Calculated properties

[r2SCAN] Ca2Pt3Ga (space group R-3m): states at Fermi level with spin-orbit coupling = 0.44 per eV per atom
[r2SCAN] Ce2PdPtP2 (space group P-6m2): states at Fermi level with spin-orbit coupling = 0.60 per eV per atom
[r2SCAN] MnNiPtGa (space group F-43m): states at Fermi level with spin-orbit coupling = 0.66 per eV per atom
[r2SCAN] Ca3Au4Ga7 (space group C2/m): states at Fermi level with spin-orbit coupling = 0.34 per eV per atom
[r2SCAN] Ca3Pt8In (space group R3m): states at Fermi level with spin-orbit coupling = 0.45 per eV per atom
[r2SCAN] Ag3CuSb3Se8 (space group R-3m): states at Fermi level with spin-orbit coupling = 0.37 per eV per atom
[r2SCAN] Sc2HfAg (space group P4/mmm): states at Fermi level with spin-orbit coupling = 0.89 per eV per atom
[r2SCAN] Ca6Au2N (space group P21/c): states at Fermi level with spin-orbit coupling = 0.49 per eV per atom
[r²SCAN+rVV10] CsHgBr3 (space group Pm-3m): states at Fermi level with spin-orbit coupling = 0.14 per eV per atom
[r²SCAN+rVV10] SrRhBi (space group P21/c): states at Fermi level with spin-orbit coupling = 0.27 per eV per atom
[r2SCAN] AcOsAl4Si2 (space group P4/mmm): states at Fermi level with spin-orbit coupling = 0.33 per eV per atom
[r2SCAN] Ac4RhIr2 (space group C2/m): states at Fermi level with spin-orbit coupling = 0.52 per eV per atom